{"compound": "hexagonal FeSe", "system": "ε_biax = +1.5% in the (0001) plane", "method": "revTPSS", "net magnetic moment [μB per atom]": 1.28}